Formula & Symmetry & Case & Functional & Result \\
\hline
LaS3 & Cmcm & - & r²SCAN+D4 & depth of a free layer's highest filled level below the vacuum's 6.54 eV; step in the vacuum level across a free layer 0.00 eV; theoretical excess of a free layer's band gap over the crystal's 0.00 eV; net moment of a free layer 0 μB per nm²; exfoliation energy 18.2 meV/Å² \\
orthorhombic LaSe2S & Cmcm & - & r²SCAN+D4 & depth of a free layer's highest filled level below the vacuum's 5.79 eV; step in the vacuum level across a free layer 0.00 eV; theoretical excess of a free layer's band gap over the crystal's 0.00 eV; net moment of a free layer 0 μB per nm²; exfoliation energy 18.7 meV/Å² \\
rhombohedral platinum telluride PtTe & R-3m & - & r²SCAN+D4 & depth of a free layer's highest filled level below the vacuum's 4.72 eV; step in the vacuum level across a free layer 0.00 eV; theoretical excess of a free layer's band gap over the crystal's 0.00 eV; net moment of a free layer 0 μB per nm² \\
La2SbI2 & R-3m & orbitals: I La Sb & r²SCAN+rVV10 & depth of a free layer's highest filled level below the vacuum's 3.92 eV; step in the vacuum level across a free layer 0.00 eV; theoretical excess of a free layer's band gap over the crystal's 0.00 eV; net moment of a free layer 0 μB per nm²; exfoliation energy 12.8 meV/Å² \\